First-principles data

crystal; symmetry; case; functional; remark; result
SnSTe (110) surface; Imma; 8.3 Å film; HSE06; doubtful: it includes the strain energy of another functional's geometry; specific surface energy 0.13 J/m²
Fe2Pd8Au; -; thin (001)-oriented layer, about 12 Å thick (on the ordered crystal's own axes), with Pt for the outermost Pd; HSE12s; doubtful: the cells may be in different spin or electronic states, so their differences needn't come from the stated change; "DOS within ~0.2 eV of EF 0.343 states/eV per atom; spin polarization ratio near the Fermi energy -39.33 %; maximum local spin moment 4.029 μ_B"
ordered Hf0.5Ti2.5NbN4; I4/mmm; -; HSE06; -; "DOS within ~0.4 eV of EF 0.354 states/eV per atom; isotropic shear modulus μ (Hill approximation) 202.4 GPa; aggregate Young's modulus Y (VRH) 499.8 GPa; stiffness matrix element C11 568.2 GPa; stiffness matrix element C12 238.0 GPa; stiffness matrix element C13 131.8 GPa"
UAuSn (11-20) surface; P63/mmc; 5.0 Å film; PBEsol; -; workfunction 4.08 eV
Mg2Pd3Sn (11-20) surface; P-3m1; 11.3 Å film; HSE06; -; workfunction 4.26 eV
ordered CdS0.25Se0.25Te0.5; Amm2; iodine replacing selenium (ISe), 1 in 4; HSE06; -; "calculated largest energy gap near the Fermi level 1.266 eV; calculated highest occupied to lowest unoccupied eigenvalue gap 0.000 eV"
Sr2Pt3NiAl4; C222; -; HSE06; -; DOS within ~0.4 eV of EF 0.399 states/eV per atom
BaHf2O5; C2/m; arsenic replacing oxygen (AsO) (site 3 of 8), 1 in 30; PBEsol; -; calculated highest occupied to lowest unoccupied eigenvalue gap 0.714 eV
Ir3Rh (0001) surface; P63/mmc; 11.0 Å film; LDA; -; DOS within ~0.2 eV of EF 1.391 states/eV per atom
CaRu2SO5; Cm; -; r2SCAN; doubtful: it includes the strain energy of another functional's geometry; E_mix (ref. CaRu2O6 and CaRu2S6, both P-31m) 66.1 meV per atom
Ca6AuAg; I4/mmm; (100) surface, 10.4 Å film; r2SCAN; -; "mean distance to the closest neighbouring atom 3.223 Å; distance between the top and bottom atomic planes of the slab 8.029 Å; shortest interatomic distance 2.951 Å"
MgTe; R3m; selenium replacing tellurium (SeTe) (site 1 of 3), 1 in 21; r2SCAN; -; ΔE_sub -0.70 eV